Calculations on the gas-phase ion-pair formation e⁻ + GeCl2(NEt2) → GeCl(NEt2)⁺ + Cl⁻ + e⁻ with B2GP-PLYP-D3(BJ)//ωB97X-D3(BJ) (remark: not checked against measurements) yield a 0 K thermochemical threshold energy of 6.64 eV.

With ωB97M-V//ωB97X-D3(BJ), we obtain for ion-pair dissociation of gaseous SeO into Se⁺ and O⁻ by electron impact (remark: not checked against measurements) a 0 K thermochemical threshold energy of 12.52 eV.

Calculations on H⁻ formation from gaseous PbH2 by electron-induced ion-pair dissociation, leaving PbH⁺ with PBE0-D3(BJ)//ωB97X-D3(BJ) (remark: not checked against measurements) yield a 0 K thermochemical threshold energy of 8.82 eV.

Calculations on the gas-phase dissociative ionization e⁻ + GaFCl2 → GaCl2 + F⁺ + 2 e⁻ with r2SCAN-D4//ωB97X-D3(BJ) (remark: not checked against measurements) yield a 0 K thermochemical threshold energy of 22.63 eV.